We ran HISS on Mg14CuAl (space group P-6m2) and found that its density of states within about 0.4 eV of the Fermi level is 0.275 states/eV per atom.